Computed values

According to r2SCAN, the (101) facet of FeErC in P4₂/mmc has a surface energy of 1.81 J/m².

At the r²SCAN+rVV10 level, the (011̄) facet of Ga₈Te₇Se₅ in P1 shows a surface energy of 0.44 J/m².